Calculated properties

crystal	symmetry	system	functional	result
HgCu2CaBa2O6(1 0 3) surface	P4/mmm	terminated by half a layer of CaHg over CuO, from the bulk band edges	r2SCAN	electron affinity 3.00 eV
CaLaBiFeO6	Pc	-	r²SCAN+U	volume 13.4 Å³/atom